LDA gives spinel CdIn2O4 [Fd-3m] a harmonic average of the effective mass of holes over crystal directions of 1.671 m_e.

rev-vdW-DF2 predicts that GePbC2 [P3m1] has a near-Fermi-level density of states (DOS, window half-width ≈ 0.2 eV) of 0.272 states/eV per atom and a Fermi velocity averaged over the Fermi surface of 5.294 10⁵ m/s.

r²SCAN gives WC-type molybdenum monophosphide ((10-10) in-plane biaxial strain of +1%) a frequency of the lowest Γ-point optical mode (negative values denote imaginary frequencies) of 384.6 1/cm.

LDA gives ZrTaN2 [P4/mmm, tetragonal] a near-Fermi-level density of states (DOS, window half-width ≈ 0.2 eV) of 0.393 states/eV per atom.

r²SCAN gives PbCaTiZrO6 [F-43m] an electron effective mass m* of 0.70 m_e.

MACE-MPA-0 (machine-learned potential) predicts that TaNbO4 [Cmmm] has a frequency of the lowest Γ-point optical mode (negative values denote imaginary frequencies) of 86.38 1/cm.

GGA-PBEsol gives Sb2CuSn [Fm-3m] a Fermi velocity averaged over the Fermi surface of 9.320 10⁵ m/s.

LAK predicts that PbHgSSe [R3m, rhombohedral] has an electron effective mass m* of 0.20 m_e.

rev-vdW-DF2 gives TiSiC2 [P63mc] an E_form of -0.1 eV per atom.

GLLB-SC predicts that příbramite (CuSbSe2) [Pnma] (-1.5% biaxial strain in the (001) plane) has a computed minimum direct band gap of 1.550 eV.

GGA-PBEsol predicts that A15 Ta3Au [Pm-3n] (+3% biaxial strain in the (110) plane) has a crystallographic density Dx of 17.20 g/cc, a mean NN distance of 2.675 angstrom, a shortest Au–neighbor distance in the first coordination shell of 2.871 angstrom, a distance from Au to its farthest first-shell neighbor of 2.962 angstrom and a strain along the (110) plane normal of -2.923 %.

MACE-MPA-0 (machine-learned potential) gives IrSi [P213] a B0 of 285 GPa.

LAK gives Rb2HgF4 [I4/mmm, tetragonal] a volume per atom of 21 Å³/atom.

r²SCAN gives Cd3STe2 [Cm, monoclinic] (under 1 GPa) a distance from S to its farthest first-shell neighbor of 2.612 angstrom and a relative change in volume ΔV/V0 of -2.079 %.

PET-OMat-S (machine-learned potential) predicts that Mg2Hg2STe3 [Pmm2, orthorhombic] (remark: without LO-TO splitting) has a highest Γ-point phonon frequency of 326 1/cm.

r²SCAN predicts that SnZnO2 [R-3m, rhombohedral] (under 12 GPa) has a near-Fermi-level density of states (DOS, window half-width ≈ 0.2 eV) of 0.119 states/eV per atom.

rev-vdW-DF2 gives WMoO4 [Cm, monoclinic] (under 3 GPa) (remark: doubtful) an electron effective mass m* of 0.64 m_e.

GGA-PBEsol predicts that cubic perovskite monostrontium ruthenate (under 7.5 GPa) (remark: doubtful) has a near-Fermi-level density of states (DOS, window half-width ≈ 0.2 eV) of 0.682 states/eV per atom.

SevenNet-0+D3(BJ) (machine-learned potential) predicts that GaScO3 [C2/m, monoclinic] has a frequency of the lowest Γ-point optical mode (negative values denote imaginary frequencies) of 87.85 1/cm.

Tersoff (force field) predicts that 24R-carborundum ((0001) in-plane biaxial strain of +0.5%) has an elastic strain energy of 0.948 meV/atom and a mean in-plane stress σ∥ (positive = tensile) of 2.909 GPa.

LDA predicts that rock-salt hafnium(III) nitride [Fm-3m, cubic] has a near-Fermi-level density of states (DOS, window half-width ≈ 0.2 eV) of 0.294 states/eV per atom and a Fermi velocity averaged over the Fermi surface of 11.21 10⁵ m/s.

LDA gives an ultrathin sheet of Hg6Si2O7 (uniaxial ε = -1.2% along the shortest lattice translation) a valence band maximum below the vacuum level of 5.0 eV.

PBE+D3(BJ) predicts that Li2TiWF12 [R-3m] (-3% biaxial strain in the (0001) plane) has a strain along the (0001) plane normal of 1.777 %.

GGA-PBE gives SnWO5 [Pm] (at 8 GPa) an a of 3.733 angstrom, a b-axis length of 3.749 angstrom, a c of 6.504 angstrom, a crystallographic density Dx of 6.992 g/cc, a mean NN distance of 1.900 angstrom and a shortest O–neighbor distance in the first coordination shell of 1.806 angstrom.